Computed values

compound; space group; case; theory; remark; result
Cs2Cu2Cl2IBr; Amm2; +4.5% uniaxial strain along [001], other dimensions held; optPBE-vdW; -; "strain energy per atom 4.627 meV per atom; tension-positive uniaxial stress 1.054 GPa"
ordered Mg0.25Hg0.75Se0.25Te0.75; R3m; under biaxial strain of +1.6% in the (0001) plane; DFT (LDA); -; "strain energy per atom 4.080 meV per atom; average of the two in-plane principal stresses (tension taken as positive) 1.244 GPa"
Pb5SnTe6; C2/m; +0.75% biaxial strain in the (100) plane; DFT (r2SCAN); -; "strain energy per atom 0.753 meV per atom; average of the two in-plane principal stresses (tension taken as positive) 0.465 GPa"
zinc-blende CdS; F-43m; +2% uniaxial strain along [001], other dimensions held; r2SCAN+D3(BJ); -; "strain energy per atom 1.912 meV per atom; tension-positive uniaxial stress 1.484 GPa"
ordered Sc0.2Al0.8N; I-4m2; -0.75% [100] uniaxial strain; DFT (r2SCAN); -; "strain energy per atom 0.629 meV per atom; tension-positive uniaxial stress -2.227 GPa"
Y2BiO2; I4/mmm; +4.5% uniaxial strain along [100], other dimensions held; hybrid DFT (HSE06); doubtful; strain energy per atom 16.36 meV per atom
Mg2CdSe2Te; Cmc2_1; -2% [100] uniaxial strain; WC; -; "strain energy per atom 1.412 meV per atom; tension-positive uniaxial stress -0.781 GPa"
FeSi-type RuGe; -; -0.5% [110] uniaxial strain; SevenNet-0 (machine-learned potential); -; "strain energy per atom 0.024 meV per atom; tension-positive uniaxial stress -0.106 GPa"
ordered Cd0.25Zn0.75S0.75Te0.25; P3m1; +0.75% [1-100] uniaxial strain; DFT (r2SCAN); -; "strain energy per atom 0.291 meV per atom; tension-positive uniaxial stress 0.535 GPa"
GaSnSe3; P-31m; under biaxial strain of +1.5% in the (0001) plane; r2SCAN+rVV10; -; "strain energy per atom 4.743 meV per atom; average of the two in-plane principal stresses (tension taken as positive) 1.947 GPa"
zinc-blende gallium mononitride; -; under biaxial strain of +1% in the (110) plane; LAK; -; "strain energy per atom 2.551 meV per atom; average of the two in-plane principal stresses (tension taken as positive) 3.846 GPa"
TaNi5; F-43m; -2.4% uniaxial strain along [111]; PET-MAD-S 1.6 (machine-learned potential); -; "strain energy per atom 6.875 meV per atom; tension-positive uniaxial stress -7.989 GPa"
orthorhombic lanthanum gallium oxide; -; applied [001]–[010] shear of +1.5%; PET-MAD-S 1.6 (machine-learned potential); -; "strain energy per atom 0.816 meV per atom; shearing stress 1.448 GPa"
ilmenite-type magnesium metagermanate; -; +1% axial strain along [0001] at fixed cross-section; rigid-ion Morse (force field); -; "strain energy per atom 0.927 meV per atom; tension-positive uniaxial stress 2.956 GPa"
BaAg2TiF8; P2/m; under biaxial strain of +1.5% in the (100) plane; r2SCAN+rVV10; -; "strain energy per atom 2.007 meV per atom; average of the two in-plane principal stresses (tension taken as positive) 1.355 GPa"
AlBN2; Cm; under biaxial strain of +1% in the (010) plane; r2SCAN+rVV10; -; "strain energy per atom 2.587 meV per atom; average of the two in-plane principal stresses (tension taken as positive) 5.135 GPa"